MgO (Fm-3m), Ba on Mg's site, neutral, 1e20 defects/cm³ / PBEsol (partly with r2SCAN force constants) + T-matrix and Boltzmann transport (remark: the same calculation in r2SCAN missed its lab check) / reduction of the lattice thermal conductivity at 300 K 37 % / added thermal resistivity at 300 K 11 m K/kW
ZnInGaO4 (#160), substitutional Sb on the Ga site, orientationally averaged, ordered configuration, 1×10²⁰ cm⁻³ defects in the +2 charge state, without scattering by free carriers / PBEsol (partly with r2SCAN force constants) + T-matrix and Boltzmann transport (remark: the same calculation in r2SCAN missed its lab check on dopants that give free carriers; the defect's scattering is probably a little low; the real, disordered material conducts heat much less well; probably a little high, from the phonon mesh) / reduction of the lattice thermal conductivity at 300 K 12 % / added thermal resistivity at 300 K 5.7 m K/kW
β-Ga2O3, substitutional Pt on the Ga site, direction-averaged, octahedral Ga position, defect charge +1, N_defect = 1 x 10^20 cm^-3, carrier scattering of phonons omitted / PBEsol (partly with r2SCAN force constants) + T-matrix and Boltzmann transport (remark: the same calculation in r2SCAN missed its lab check on dopants that give free carriers; the defect's scattering is probably a little low; probably a little high, from the phonon mesh) / reduction of the lattice thermal conductivity at 300 K 11 % / added thermal resistivity at 300 K 7.1 m K/kW
corundum (Al2O3), substitutional Cr on the Al site, charge q = 0, 2S = 3, n_def = 1×10²⁰ cm⁻³, direction-averaged / HSE06 (partly with r2SCAN force constants) + T-matrix and Boltzmann transport (remark: the same calculation in r2SCAN missed its lab check; leaves out scattering by the defect's spin or reorientation) / reduction of the lattice thermal conductivity at 300 K 5.1 % / added thermal resistivity at 300 K 1.4 m K/kW
C (#227), substitutional Pd, 1×10²⁰ cm⁻³ of defects in the +2 charge state, neglecting phonon-carrier scattering / PBEsol (partly with r2SCAN force constants) + T-matrix and Boltzmann transport (remark: the same calculation in r2SCAN missed its lab check on dopants that give free carriers; from a small supercell, whose images affect the defect strongly) / reduction of the lattice thermal conductivity at 300 K 77 % / added thermal resistivity at 300 K 1.4 m K/kW
4H-SiC (P63mc), Br on C's site, 4H polytype, hexagonal (h) C site, charge +3, no free-carrier scattering, 1e20 defects/cm³, averaged over directions / r2SCAN + T-matrix and Boltzmann transport (remark: this method missed its lab check on dopants that give free carriers; the defect's scattering is probably a little low) / reduction of the lattice thermal conductivity at 300 K 61 % / added thermal resistivity at 300 K 3.7 m K/kW
cubic BAs, substitutional Zn on the B site, 1×10²⁰ cm⁻³ of defects in the -1 charge state, neglecting phonon-carrier scattering / r2SCAN + T-matrix and Boltzmann transport (remark: this method missed its lab check on dopants that give free carriers) / reduction of the lattice thermal conductivity at 300 K 89 % / added thermal resistivity at 300 K 5.6 m K/kW
diamond cubic Si, substitutional Sc, 1×10²⁰ cm⁻³ defects in the +1 charge state, Sc displaced from the lattice site on relaxation, without phonon–carrier scattering / r2SCAN + T-matrix and Boltzmann transport (remark: this method missed its lab check on dopants that give free carriers; rough, as its electronic state depends on the k-points; rough, as an atom is too loosely held to be harmonic; sensitive to a small gap between the defect's levels) / reduction of the lattice thermal conductivity at 300 K 67 % / added thermal resistivity at 300 K 12 m K/kW